First-principles data

C5H13O3P [P2_1/c, monoclinic], at p = 2 GPa by rVV10 → CBM effective mass 0.69 m0
Ti2TaAl3 [Cmmm] by PBEsol+DMFT → calculated band gap 0.0 eV
MgTaRh2 [P4/mmm] by optPBE-vdW → formation energy per atom -0.6 eV/atom
Ba2Pd3P3 [Immm, orthorhombic], at the lattice parameters of Ba2Pd3As3 by GGA-PBEsol → mean density of states in a window of roughly ±0.4 eV centred on E_F 0.414 states/eV per atom
Fe3Ir2PdNi6 [Pmm2, orthorhombic], at the lattice parameters of Fe3Co2PdNi6 by r²SCAN → net magnetic moment μ 1.2 μB/atom
ScBi3Sb2Te9 [P3m1], +1% uniaxial strain along [11-20] by SevenNet-l3i5+D3(BJ) (machine-learned potential) → strain energy 0.340 meV/atom, uniaxial stress σ (positive in tension) 0.340 GPa
AgCN [R3m, rhombohedral], (11-20)-plane biaxial strain: +1% by r2SCAN+D3(BJ) (remark: doubtful: it relaxed to a cell whose proportions differ from the given one's by over 8%) → CBM effective mass 0.60 m0
Mn5FePt2Ni8 [P-1, triclinic], (001)-plane biaxial strain: -1% by GGA-PBEsol → net magnetic moment μ 1.4 μB/atom
Ti2Ta2CoAl7 [Imm2, orthorhombic], (001)-plane biaxial strain: -1% by GGA-PBEsol → a 3.867 Å, b-axis length 3.874 Å, cell parameter along the c axis 23.93 Å, ρ_calc 6.536 g/cm^3, average nearest-neighbor distance 2.680 Å, minimum first-shell distance around Co 2.578 Å
CsRb2CdF5 [Immm], -0.75% biaxial strain in the (100) plane by r²SCAN (remark: doubtful) → hole eff. mass (directional harmonic avg.) 1.960 m0
HfTa2SiC4 [R3m, rhombohedral] by SevenNet-l3i5 (machine-learned potential) → compression modulus 255 GPa
Na2SiMoN4 [I-4, tetragonal], (001)-plane biaxial strain: +1.5% by mTASK → calculated band gap 3.3 eV
Bi2VAlO6 [P4/mmm] by WC → mean density of states in a window of roughly ±0.2 eV centred on E_F 0.311 states/eV per atom, spin polarization near E_F 66.46 %, max. atomic spin moment m_s 1.436 μ_B
Fe3Co2Ni [C2/m, monoclinic], at p = 9 GPa by r2SCAN-L → net magnetic moment μ 1.9 μB/atom
Sc2In2AlN5 [R3m], R3m order with 25% unlike pairs by MACE-MPA-0 (machine-learned potential) → V/N 11 Å^3/atom
SiTe2 [I4/mcm, tetragonal] by MACE-MPA-0 (machine-learned potential) → V/N 26 Å^3/atom